Calculated properties

r²SCAN on a learned potential's geometries gives one bromine atom introduced into the amorphous Ti37Al27C36 structure (mean of the per-cell values) (remark: a learned potential made the glass; too high, as those sites weren't relaxed in DFT) a median ΔE_site of the other sites above the global-minimum site of 3.05 eV. r²SCAN on a learned potential's geometries predicts that one argon atom introduced into the amorphous Ta2N structure (mean of the per-cell values) (remark: a learned potential made the glass; too high, as those sites weren't relaxed in DFT) has a median ΔE_site of the other sites above the global-minimum site of 5.36 eV.